First-principles data

PbAuNi2 [Fm-3m]
functional: PBEsol
volume: 15.0 Å³/atom

K2SiF2Cl4 [C2/m]
functional: r2SCAN
remark: doubtful: two programs disagree under PBEsol
c lattice constant: 6.811 Å

Al3CuP2Te2 [P-4m2]
functional: r2SCAN
remark: without LO-TO splitting
highest Γ-point phonon frequency: 422 1/cm

PtRhHf [P63/mmc]
functional: HSE12s
compression modulus: 223 GPa

TaFeO4 [F222]
functional: HISS
calculated energy band gap: 4.40 eV

SnAgZr [P63mc]
functional: LAK
E_f: -0.16 eV per atom

ZrY2P3 [Fmmm]
functional: r2SCAN
volume: 21.2 Å³/atom

B2 AlRh [Pm-3m], +2% equibiaxial strain in (111), other strain components zero
functional: LDA
calculated energy band gap: 0.00 eV